Calculated properties

Within DFT-r2SCAN, Ti5Co4Ga (P4/mmm) is found to have a net magnetization of 0.39 T and a spin polarization ratio at the Fermi level of 56 %.

La2Ni3PtGe4 (P-4m2, no. 115) was studied in DFT-r2SCAN, where its net magnetization equals 0.059 T and its spin polarization ratio at the Fermi level equals -12 %.

Within r2SCAN+U, Eu2PuMoO6 (C2/m, no. 12) is found to have a net magnetization of 1.64 T and a spin polarization ratio at the Fermi level of 100 %.

Mn5Sb(PO4)6 (P1) was studied in r2SCAN+U, where its net magnetization equals 0.16 T.

Within DFT-r2SCAN, TlTc(SO4)2 (R-3, no. 148) is found to have a net magnetization of 0.14 T.

CrTeI (P3m1, no. 156) was studied in r2SCAN+rVV10, where its net magnetization equals 0.39 T.

Within r2SCAN+U, CoMnFe(PO4)3 (Pm) is found to have a net magnetization of 0.028 T.

Within DFT-r2SCAN, CoNi2B (Cmcm, no. 63) is found to have a net magnetization of 0.64 T and a spin polarization ratio at the Fermi level of -44 %.